DFT results

ScNi2P2 [I4/mmm], neutral Sc-on-Ni antisite defect, 25-atom cell, from the pure elements
functional: DFT (PBEsol)
ΔEf: 1.97 eV

MgCd2O3 [Cmc21], (100) slab, 5.3 Å film
functional: HSE06 hybrid DFT
calculated E_gap: 2.57 eV

HgGeF6 [R-3], neutral Li in an interstitial position, 32-atom cell, from the pure elements
functional: r2SCAN+rVV10
remark: doubtful: it includes the strain energy of another functional's geometry
ΔEf: -3.14 eV

YMn2GeSi [I4mm]
functional: PBEsol+DMFT
calculated E_gap: 0.00 eV

Ag2ZnSnSTe3 [Cm]
functional: r2SCAN meta-GGA
a-axis lattice constant: 8.481 Å
b lattice parameter: 8.717 Å
lattice constant c: 7.671 Å

Ta2Ru3 [I4/mmm]
functional: MACE-MPA-0 (machine-learned potential)
V/N: 15.8 A^3/atom

Sc2Pd2Ag [P4/mbm], (100) surface, 7.3 Å film
functional: r2SCAN+SOC
remark: doubtful: it includes the strain energy of another functional's geometry
E_surf: 1.52 J/m2

BaNi4O8 [R-3m]
functional: DFT (PBEsol)
mean density of states in a window of roughly ±0.4 eV centred on EF: 0.661 states/eV per atom
spin polarization ratio near the Fermi energy: 54.29 %
largest local magnetic moment (spin contribution): 0.716 Bohr magnetons

WCo5Pt6 [Cmmm]
functional: PET-OMat-S (machine-learned potential)
lowest Γ-point phonon frequency excluding acoustic modes (imaginary reported as negative): 77.35 cm^-1

HfSb [P213]
functional: mBEEF
mean density of states in a window of roughly ±0.4 eV centred on EF: 0.381 states/eV per atom

KNaSmNbO5 [P4/nmm]
functional: HISS
largest local magnetic moment (spin contribution): 4.967 Bohr magnetons

BaAl2Te4 [P4/nbm]
functional: HSE06 hybrid DFT
calculated widest band gap in the vicinity of the Fermi level: 2.330 eV
calculated energy gap between occupied and unoccupied states: 2.330 eV

wurtzite-stannite Cu2HgSiS4, Au substituting for Hg, 1 in 4
functional: HSE06 hybrid DFT
calculated energy gap between occupied and unoccupied states: 0.000 eV

Ti2Pt2InSb [I-42d], neutral Ti-on-Pt antisite defect, 24-atom cell
functional: r2SCAN meta-GGA
mean outward displacement of first-shell atoms from the defect site: 0.030 Å
displacement d_max of the most displaced host atom: 0.087 Å

Mg3TaTi2Os6 [Cmmm]
functional: DFT (PBEsol)
V/N: 14.9 A^3/atom

SrAu2ZnGa [I-4m2], neutral Sr self-interstitial, 25-atom cell, from the pure elements
functional: HSE06 hybrid DFT
remark: doubtful: it includes the strain energy of another functional's geometry
ΔEf: 1.97 eV

AuAgIn [I4mm], (110) slab, 15.2 Å film
functional: DFT (PBEsol)
remark: doubtful
E_vac − EF: 4.54 eV

BaTaRhO6 [P312], (11-20) slab, 10.5 Å film
functional: HSE06 hybrid DFT
magnetic moment: 0.11 μB per atom

BaScAu [P4/nmm]
functional: HSE06 hybrid DFT
remark: doubtful: it includes the strain energy of another functional's geometry
enthalpy of formation: -0.48 eV atom⁻¹

IrCu3 [R-3m]
functional: MACE-MPA-0 (machine-learned potential)
remark: without LO-TO splitting
highest optical phonon frequency at Γ: 227 cm^-1

Pt2PdNi4 [R3m], (11-20) slab, 4.0 Å film
functional: DFT (PBEsol)
E_surf: 2.30 J/m2

MnRh5Cu2 [I4/mmm]
functional: PET-OMat-S (machine-learned potential)
lowest Γ-point phonon frequency excluding acoustic modes (imaginary reported as negative): 117.8 cm^-1

Ba3OS2 [P-3m1], neutral Ba vacancy (next to 6 S), 24-atom cell
functional: B1WC
calculated widest band gap in the vicinity of the Fermi level: 2.604 eV
calculated energy gap between occupied and unoccupied states: 0.000 eV
total magnetic moment per cell: 2 Bohr magnetons
largest local magnetic moment (spin contribution): 0.187 Bohr magnetons

Ca3W2N6 [I4/mmm], (101) surface, 11.4 Å film
functional: HISS+SOC
remark: doubtful: this k-mesh is coarse for a metal
ionization potential: 4.70 eV

H6InGaN2F6 [Cm]
functional: PBEsol+D3(BJ)
enthalpy of formation: -1.69 eV atom⁻¹

MgRh2Si [P4/mmm], In substituting for Mg, 1 in 8
functional: HSE06 hybrid DFT
mean density of states in a window of roughly ±0.4 eV centred on EF: 0.220 states/eV per atom

PdZn8 [I4/mmm]
functional: r2SCAN+D3(BJ)-ATM
mean density of states in a window of roughly ±0.4 eV centred on EF: 0.239 states/eV per atom

CsBeF3 [P212121], (001) surface, 12.9 Å film
functional: HSE06 hybrid DFT
electron affinity χ: 0.47 eV

TaW4 [I4/m]
functional: PET-OMat-S (machine-learned potential)
enthalpy of formation: -0.07 eV atom⁻¹

Sb2Se2Te [R-3m], Pt substituting for Sb, 1 in 26
functional: r2SCAN+D3(BJ)
a-axis lattice constant: 4.102 Å
lattice constant c: 29.55 Å
mean dopant-site bond length (CN = 6): 2.679 Å
per-atom volume change ΔV/V0: -0.827 %

Cu3SbTe4 [I-42m], (100) slab, 6.0 Å film
functional: HISS
calculated E_gap: 0.00 eV

V2Al [I4/mmm]
functional: HSE06 hybrid DFT
mean density of states in a window of roughly ±0.4 eV centred on EF: 0.573 states/eV per atom